When InSbSi2Se6 (R3, No. 146) is calculated with rev-vdW-DF2, the formation energy from the elements is -0.4 eV atom⁻¹.
When CsBaLaWO6 (F-43m, No. 216) is calculated with r2SCAN, the formation energy from the elements is -2.9 eV atom⁻¹.
We ran r2SCAN+U on Mn4O7 (P-1, No. 2) and found that its formation energy from the elements is -1.9 eV atom⁻¹.
We ran r2SCAN on TbNiAl (P-62m, No. 189) and found that its formation energy from the elements is -0.6 eV atom⁻¹.
When Co3InGe2 (P6/mmm, No. 191) is calculated with r2SCAN, the formation energy from the elements is -0.1 eV atom⁻¹.
When CsTlSnBr6 (F-43m, No. 216) is calculated with HSEsol, the formation energy from the elements is -1.1 eV atom⁻¹.
We ran r2SCAN on Th2SbTe (P4/mmm) and found that its formation energy from the elements is -1.1 eV atom⁻¹.
We ran r2SCAN on ThNbO4F (C2/c) and found that its formation energy from the elements is -3.4 eV atom⁻¹.
We ran r2SCAN on Co7Ga (P-6m2, No. 187) and found that its formation energy from the elements is 0.0 eV atom⁻¹.
When PtZrS2 (P3m1) is calculated with r2SCAN, the formation energy from the elements is -1.1 eV atom⁻¹.
We ran r2SCAN+U on Cs2MgMnF6 (R3m, No. 160) and found that its formation energy from the elements is -3.3 eV atom⁻¹.
We ran r2SCAN on Ba5PdHgPb (Fmmm, No. 69) and found that its formation energy from the elements is -0.6 eV atom⁻¹.
We ran r2SCAN+U on KU2O6 (I4/mmm) and found that its formation energy from the elements is -3.2 eV atom⁻¹.
We ran r2SCAN on KNaSrSn (F-43m, No. 216) and found that its formation energy from the elements is -0.4 eV atom⁻¹.
We ran r2SCAN on RaOs2O6 (P4/m, No. 83) and found that its formation energy from the elements is -1.6 eV atom⁻¹.
When NaCo3S5 (Cmcm, No. 63) is calculated with r2SCAN, the formation energy from the elements is -0.5 eV atom⁻¹.
When Lu2S3 (Pnma, No. 62) is calculated with r2SCAN+rVV10, the formation energy from the elements is -2.3 eV atom⁻¹.
When CsTlOF2 (Cmcm, No. 63) is calculated with HSE06, the formation energy from the elements is -1.8 eV atom⁻¹.
When Hf2Zr2Zn3Ga (Fmmm, No. 69) is calculated with r2SCAN, the formation energy from the elements is -0.3 eV atom⁻¹.
When TlCrO3 (R3c) is calculated with r2SCAN, the formation energy from the elements is -1.6 eV atom⁻¹.
When IrAl3 (P63/mmc) is calculated with PBE, the formation energy from the elements is -0.7 eV atom⁻¹.
We ran r2SCAN on RuBe3 (P63/mmc, No. 194) and found that its formation energy from the elements is -0.3 eV atom⁻¹.
When Cs3CuCoO5 (P-1) is calculated with r2SCAN, the formation energy from the elements is -1.3 eV atom⁻¹.
We ran r2SCAN+rVV10 on As (R3) and found that its formation energy from the elements is 0.1 eV atom⁻¹. Experiment gives As (γ, yellow, cubic) a formation enthalpy of 3.5 kcal/mol (298 K, relative to gray alpha As).